Simulation summary

formula; case; method; remark; ¹⁷O C_Q [MHz]; EFG asymmetry parameter η
InGaZnO4 in the amorphous phase; O atom (bonded to 2 Ga and 1 Zn at 1.81 to 2.08 Å), pristine structure from quench run 5; r2SCAN; "such values missed their lab check; a learned potential made the glass"; 3.40; 0.54